At the r2SCAN ΔSCF on r2SCAN+rVV10 geometries level, a surface In atom (bonded to 5 O, and to O of the adsorbate; 1.7 Å below the adsorbate-free surface's top heavy atom; one of 2 alike) beside reacted acetic acid (split into C2H3O2 (on In) and H (on O)) on hydroxylated bixbyite In2O3(111), with 3.4 bridging OH per nm² (coverage 0.56 per nm²) (remark: other products may be lower) shows a core-level In 3d5/2 binding-energy shift (relative to the substrate's own line) of 0.35 eV, an initial-state part of the In 3d5/2 shift (relative to the substrate's own line) of 0.26 eV and a final-state (screening) part of the In 3d5/2 shift (relative to the substrate's own line) of 0.09 eV.

According to r2SCAN ΔSCF on r2SCAN+rVV10 geometries, a surface In atom (bonded to 3 P, and to O of the adsorbate; 0.5 Å below the adsorbate-free surface's top heavy atom) beside intact adsorbed RuO4 on clean InP(110) surface (coverage 0.68 per nm²) (remark: its lab check passed, but had no case like this; partly dissociated, with a bond stretched by over 18%; at best metastable, as a reacted form is lower) has a core-level In 3d5/2 binding-energy shift (relative to the substrate's own line) of 0.21 eV, an initial-state part of the In 3d5/2 shift (relative to the substrate's own line) of 0.07 eV and a final-state (screening) part of the In 3d5/2 shift (relative to the substrate's own line) of 0.14 eV.

At the PBEsol ΔSCF on r2SCAN+rVV10 geometries level, an In atom (bonded to 3 C, and to O of the surface) of intact adsorbed InMe3 on hydroxylated α-quartz SiO2(10-10) with 7.6 vicinal silanol groups per nm² (coverage 0.76 per nm²) (remark: not checked against measurements) shows a core-level In 3d5/2 binding-energy shift (relative to In bonded to 3 C in gaseous InMe3) of -0.98 eV.

According to HSE06 ΔSCF on r2SCAN+rVV10 geometries, an In atom (in C2H6In; bonded to 2 C, and to O of the surface) of reacted InMe3 (split into C2H7InO (with OH from the slab, with no bond to the surface) and CH3 (on Si)) on Si(111), with one OH on each top Si atom (coverage 0.87 per nm²) (remark: not checked against measurements; an idealized termination; other products may be lower; less sure, as electrons probably drifted into a level that the hole pulls down) has a core-level In 3d5/2 binding-energy shift (relative to In bonded to 3 C in gaseous InMe3) of -0.23 eV.

According to HSE06 ΔSCF on r2SCAN+rVV10 geometries, a surface In atom (bonded to 3 As, and to F of the adsorbate; 0.4 Å below the adsorbate-free surface's top heavy atom) beside the adsorbed product of the step WF6 → WF5* + F* on clean InAs(110) surface (coverage 0.64 per nm²) (remark: its lab check passed, but had no case like this; the product may have lower forms) has a core-level In 3d5/2 binding-energy shift (relative to the substrate's own line) of -0.03 eV.